Sr4MgZn3 (space group Pmm2) by WC => mean density of states in a window of roughly ±0.4 eV centred on E_F 0.874 states/eV per atom
RhGa4Al (space group I4/mcm), Fe substitutional on Al (Fe_Al), with 25% iron by r²SCAN => mean density of states in a window of roughly ±0.4 eV centred on E_F 0.367 states/eV per atom, spin polarization around the Fermi energy 0.08 %, total magnetic moment per cell 2.746 μ_B, largest on-site spin moment 2.970 μ_B
Ba4SrCa3 (space group P4/mmm), Na substitutional on Sr (Na_Sr), 1 in every 4 substituted by optB88-vdW => mean density of states in a window of roughly ±0.4 eV centred on E_F 1.402 states/eV per atom
TaSi2 (space group P3212), Mo substitutional on Ta (Mo_Ta), 1 in every 9 substituted by r²SCAN => mean density of states in a window of roughly ±0.4 eV centred on E_F 0.278 states/eV per atom